## O-vacancy defect with SH added, near the a-Al2O3/a-InGaZnO4 heterointerface, 0.2 Å into the amorphous InGaZnO4 from interface 1
r2SCAN meta-GGA results
remark: one site in one model; a lower structure may be missing; the passivant doesn't stay bonded at the defect; an unsure charge correction; not checked against measurements
passivation reaction energy (negative if exothermic) exchanging atoms with orthorhombic S8 and H2 molecules (Fermi level at mid-gap of amorphous InGaZnO4): -1.09 eV
energy change on passivation from H2S, evolving 1/2 H2, with the Fermi level at midgap of amorphous InGaZnO4 (exothermic < 0): -0.81 eV

## monolayer α-In2Se3-type Al2S2Se whose planes run S, Al, S, Al, Se from the bottom, the polar form is the one with its fourfold metal below, in a form that is polar, but stacked as AbBaC, on its own relaxed lattice
DFT (PBEsol) results
remark: not checked against measurements
total energy minus that of the polar structure: 5.57 meV per 5-atom cell

## pristine Pt(111), ordered monolayer of the phosphonic acid C11H23O3P (R-PO(OH)2 → RPO3H* + ½ H2, R = undec-10-enyl), 5 molecules per nm², 1 per cell
rev-vdW-DF2 results
remark: includes a rearrangement of the surface
gauche defect count of the molecular tails: 0 per cell
average number of bonds between adsorbate and surface, Nb: 2 per molecule
mean d(O_mol–Pt_surf): 2.17 Å

## Ag/Al(111) (single adatom, 1.5% biaxial compression)
transition-state theory on PBEsol with r2SCAN+rVV10's prefactor results
remark: not checked against measurements; only a scale, as the barrier is under 3 kT
single-path hopping rate in the most favorable direction at 25 °C: 1.3e+11 s⁻¹
single-path hopping rate in the most favorable direction at 100 °C: 2.1e+11 s⁻¹
single-path hopping rate in the most favorable direction at 250 °C: 3.6e+11 s⁻¹
single-path hopping rate in the most favorable direction at 400 °C: 4.8e+11 s⁻¹